When the (001) surface plane of palladium aluminum oxide (Pd2AlO6) (P2/m) is calculated with r²SCAN, the WF is 7.24 eV.
When the (40-1) surface plane of intermetallic CaNi2In2 (C2/m) (ISPIN = 1) is calculated with r²SCAN, the WF is 3.90 eV.
When the (100) surface plane of molybdenum nickel boride (Mo2Ni21B7) (Fm-3m) is calculated with r²SCAN, the WF is 4.52 eV.
We ran r2SCAN+rVV10 on the (110) surface of half-Heusler ScPtSb (F-43m) and found that its WF is 3.96 eV.